* vanadium ditelluride [Pa-3, No. 205]: HSE06 total magnetic moment per atom 1.0 Bohr magnetons per atom